First-principles data

Compound & System & Method & Remark & Formation enthalpy change ΔH$_f$ of the defect (q = -1, E$_F$ = E$_{VBM}$) at -1.5% hydrostatic volumetric strain [meV] & Formation enthalpy change ΔH$_f$ of the defect (q = -1, E$_F$ = E$_{VBM}$) at +1.5% hydrostatic volumetric strain [meV] & Change in defect formation energy at -2% biaxial strain in the (001) plane, most favorable orientation, charge state -1, Fermi level at the VBM [meV] & Change in defect formation energy at +2% biaxial strain in the (001) plane, most favorable orientation, charge state -1, Fermi level at the VBM [meV] & Formation energy at -1% strain under [110] uniaxial stress relative to the unstrained crystal, charge state -1, energetically most favourable orientation, Fermi level at the valence band maximum [meV] & Formation energy at +1% strain under [110] uniaxial stress relative to the unstrained crystal, charge state -1, energetically most favourable orientation, Fermi level at the valence band maximum [meV] \\
\hline
MgO (magnesium monoxide) & H$_\text{i}$ center, ground-state structure at each charge state q & DFT-HSE06 & not checked against measurements & 178 & -175 & 202 & -403 & 39 & -126 \\